cubic Ni₃CuC (Pm3̄m) | r2SCAN | ε″ (interband, 3 eV) 6.3 | ε″ (interband, 5 eV) 5.5